First-principles data

With PBE, we obtain for As_Si in monoclinic CaGeSi (space group Cm, monoclinic) (site fraction 1/12) a cell parameter a of 6.786 angstrom, a lattice parameter b of 3.921 angstrom, a lattice constant c of 5.755 angstrom, a ⟨d_NN⟩ (dopant site, 3-fold coordination) of 2.583 angstrom and an atomic volume change ΔΩ/Ω_0 of 0.153 %. With PBE, we obtain for a (010)-oriented film of InAl₂P₃ (indium aluminum phosphide) (film thickness ~12 Å, {110}-oriented with respect to the parent cubic axes) an EA of 4.41 eV.